ωB97M-V/SMD//B3LYP-D4 with no outer waters run on [Zn(C2H6O2)(H2O)4]²⁺ in aqueous solution, octahedral, singlet, ligand bound by 2 alcohol OH, protonated at coordinated alcohol O ×2; ligand, in any protonation state: ethylene glycol finished: Wiberg bond order from Zn to the ligand's alcohol OH = 0.10, lowest Wiberg bond order from Zn to water = 0.11, highest Wiberg bond order from Zn to water = 0.12